Calculated properties

amorphous In-Zn-O with In:Zn = 1:3, O atom (bonded to 1 In and 3 Zn; 3.42 Å from the defect) at an O vacancy holding one H (charge -1; as H on metal; the missing O was bonded to 1 In and 3 Zn; nearest metals In at 1.5 Å, Zn at 1.8 Å, Zn at 1.9 Å, Zn at 2.2 Å and In at 3.3 Å); DFT (r2SCAN) (remark: not checked against measurements; a learned potential made the glass; it may ionize in a larger cell; metals trap two of the electrons, and in HSE06 such forms are almost never as stable as charge +1; without the cell's charged background, about 0.2 eV higher per unit of positive charge; with the core hole its sign may differ); initial-state O 1s core-level binding energy shift relative to the O average in the defect-free film -0.11 eV; initial-state O 1s core-level binding energy shift relative to the same atom in the defect-free structure 0.04 eV
wurtzite Zn0.67Mg0.33O doped with Ge (4.17% of cation sites), charge-compensated by cation vacancies (4.17% of cation sites), σ = 0, single SQS configuration, Zn28Mg16Ge2O48; DFT (LDA) (remark: not checked against measurements); open-circuit LA velocity along c, v_L^D 6.30 km s⁻¹
α-cristobalite SiO2(101) with 4.9 single silanols per nm², band of the Si-O stretch of O bonded to Hf and Si (mixed with the Hf-O stretch of O bonded to Hf and Si; motion of the slab's own bonds; one mode per cell) at the reacting site after the step O-HfCl3* + glycol → O-HfCl2(OCH2CH2OH)* + HCl (earlier: HfCl4 binds at O-H and loses Cl as HCl), 1.6 nm² cell; rev-vdW-DF2 (remark: such values missed their lab check in r2SCAN+rVV10; the product may have lower forms); harmonic normal-mode frequency 997 cm^-1
Rh(EtCp)(chd) adsorbed on Rh(111) precovered with 5.7 NH per nm², 1.57 nm² cell, chd: 1,3-cyclohexadiene; optB88-vdW//rev-vdW-DF2 (remark: the same calculation in rev-vdW-DF2 missed its lab check on clean surfaces); E_ads (negative if bound) -1.22 eV